{"formula": "Li2CuBN2", "sg": "P42/mnm", "xc": "r²SCAN", "calculated direct gap E_g^dir [eV]": 2.73}